First-principles data

With r2SCAN+rVV10, we obtain for C₈H₄CuN₂O₄ in Pnma a net magnetization of 0.00 μB/atom.

With r²SCAN, we obtain for Pt₃Zn₂ in P4/mmm a n(Pt 5d) per atom summed over filled states of 9.2, an occupied Pt 5d band centre relative to EF of -3.27 eV, a n(Zn 3d) per atom summed over filled states of 10 and an occupied Zn 3d band centre relative to EF of -7.38 eV.